Computed values

Formula & Space group & Method & Result \\
\hline
CrC3N3H6S6 & R-3, #148 & r2SCAN+rVV10 & site-projected magnetic moment of Cr 2.71 μB \\
Pd2HfLa & P4/mmm, #123 & r2SCAN & imaginary part of the dielectric constant due to interband transitions at 0.5 eV 49; imaginary part of the dielectric constant due to interband transitions at 0.75 eV 35; imaginary part of the dielectric constant due to interband transitions at 1 eV 27; imaginary part of the dielectric constant due to interband transitions at 1.25 eV 21; imaginary part of the dielectric constant due to interband transitions at 1.5 eV 15; imaginary part of the dielectric constant due to interband transitions at 2 eV 12 \\